First-principles data

rev-vdW-DF2 run on Ca2PdAu3In2 (P3m1) finished: density of states within about 0.2 eV of the Fermi level = 0.479 states/eV per atom
GGA-PBEsol run on LaCa6 (R-3) finished: energy of formation = 0.05 eV/atom
r²SCAN run on Mo1 Ni3 Pt4 (No. 139), external pressure of 4.5 GPa finished: density of states within about 0.2 eV of the Fermi level = 1.251 states/eV per atom
r²SCAN run on MnCu4Hg5 (P4/mmm), +2.4% biaxial strain in the (001) plane, other dimensions held finished: mean distance to the nearest neighbour = 2.822 Å, shortest distance from Hg to its first shell of neighbours = 2.804 Å, longest distance from Hg to its first shell of neighbours = 3.728 Å
LDA run on B2 N1 Sb1, ultrathin sheet, biaxially strained in plane by +2.25% finished: electron affinity = 4.62 eV
MEAM (force field) run on Co1 Cu1 (No. 129), external pressure of 10 GPa finished: volume = 10.9 Å³/atom
GGA-PBEsol run on C1 Mn2 Si2 Y2 (No. 12), ferromagnetic finished: volume = 15.2 Å³/atom
r²SCAN run on SiO2 (Cc), +3% shear strain between [010] and [001] finished: calculated band gap = 6.33 eV; vs lab value: unstrained SiO2 (amorphous, fused silica): band gap 9.0 eV (298 K)